Computed values

formula	case	theory	remark	transition-state energy (relative to the separated reactants) [eV]	activation barrier (from the adsorbed state) [eV]
amorphous SiO₂ with 4.1 OH/nm²	reaction O-H* + Hf(OtBu)4 → O-Hf(OtBu)3* + tBuOH (Hf(OtBu)4 = tetrakis(tert-butoxo)hafnium) at a full inhibitor layer of (dimethylamino)trimethylsilane (bound by SiMe3(NMe2) + H* → SiC3H9* + C2H7N; 2.8 per nm²), slab cell with a surface area of 1.45 nm²	r2SCAN+rVV10	not checked against measurements; from a constrained structure, not a true saddle; one patch of a glass that a learned potential made; the slab has a lower form	1.28	2.09